First-principles data

crystal, symmetry, theory, result
RbK2CrCl6, P21/c, r²SCAN+U+rVV10, Bader volume averaged over Rb sites 27.4 Å³; Bader volume averaged over K sites 21.7 Å³; Bader volume averaged over Cr sites 9.2 Å³; Bader volume averaged over Cl sites 33.3 Å³
thallium(I) sulfide (Tl₂S), P31m, r²SCAN+rVV10, Bader volume averaged over Tl sites 29.8 Å³; Bader volume averaged over S sites 27.3 Å³